Computed values

[HSE06 on r2SCAN+rVV10 geometries] freestanding (101)-oriented ZrO2 thin film 6 cation layers thick, cut from the ferroelectric orthorhombic Pca2_1 phase, c as the polar axis, uptake of 3 H2O per surface plus transfer of 1 H⁺ from the positive to the negative surface, cell area 37 Å² (remark: not checked against measurements): γ_surf (mean of both faces, relative to the crystal and free H2O at 0 K) = 0.0 J/m^2, energy measured from the monoclinic (P21/c) bulk and a reservoir of free H2O at 0 K = 49.8 meV per cation, energy of the parent bulk crystal relative to the bulk monoclinic (P21/c) phase = 62.7 meV per cation, cumulative H2O adsorption energy per cell on the initially bare film (negative if energetically favoured) = -7.968 eV
[LDA on r2SCAN+rVV10 geometries] slab model of the cubic HfO2 (111) surface (Fm-3m, free-standing, 4 cation layers), bare surfaces, constrained to its original symmetry (remark: not checked against measurements; keeps its phase only while its symmetry is held): γ_surf (mean of both faces) = 1.3 J/m^2, ΔE vs. bulk monoclinic (P21/c) = 611.9 meV per cation, absolute electrostatic potential energy difference between the vacuum regions on either side of the slab = 0.00 eV